First-principles data

According to HSE06, PuHCl₃ [#2] has a calculated smallest direct band-gap energy Eg,dir of 3.23 eV.